Fr2CuCr4O14·2H2O [P-1]; r²SCAN+U; Curie Weiss temperature 0.12 K
BiInS2 [R-3m]; r²SCAN+rVV10; plasma frequency 4.44 eV; rms Fermi velocity 12.1 ×10⁵ m/s; resistivity times mean free path 30.2 ×10⁻¹⁶ Ω m²; lowest plasma frequency 0.79 eV; highest plasma frequency 5.41 eV; resistivity times mean free path along best axis 20.3 ×10⁻¹⁶ Ω m²
SrGeO3 [P21/c]; DFT-r2SCAN; mean Bader charge (Sr) 1.66 e; mean Bader charge (Ge) 2.43 e; mean Bader charge (O) -1.37 e
defect stannite ZnIn2Se4; r²SCAN+rVV10; hole mass (in the ab plane) 0.64 m_e; hole mass (along c) 0.75 m_e
UAm2N4 [Pbam]; DFT-r2SCAN; formation energy -1.4 eV per atom
Y3Ni4Cu2 [C2/m]; DFT-r2SCAN; unscreened plasma energy of free electrons 3.19 eV; least unscreened plasma energy over polarisations 2.38 eV; lowest plasmon 12.77 eV; plasmonic quality −ε1/ε2 at 633 nm 0.20; sunlight absorbed by an opaque piece 39 %; daylight through a 10 nm film 25 %
Ba2Mg3AgSn4 [P-4m2]; DFT-r2SCAN; states at Fermi level with spin-orbit coupling 0.33 per eV per atom
Li3TlTiS4 [P-43m]; r²SCAN+rVV10; electrons per atom (filled shells, Tl 6s) 1.9; band centre from the valence band top (filled shells, Tl 6s) -3.26 eV; electrons per atom (filled shells, Tl 6p) 0.8; electrons per atom (filled shells, Ti 3d) 2.8; electrons per atom (filled shells, S 3p) 4.9; band centre from the valence band top (filled shells, S 3p) -1.28 eV